First-principles data

Q: What does DFT-r2SCAN give for an O atom (bonded to 1 In, 1 Ga and 1 Zn at 1.85 to 2.11 Å) in amorphous InGaZnO4 of low density (5.24 g/cm³) (defect-free, quenched sample 2) (remark: such values missed their lab check; a learned potential made the glass)?
A: The C_Q (e²qQ/h) of ¹⁷O is 6.47 MHz and the quadrupole asymmetry parameter η is 0.66.